zirconium iron telluride Zr6FeTe2 (P-62m)
functional: DFT-r2SCAN
ΔE_f: -0.55 eV atom⁻¹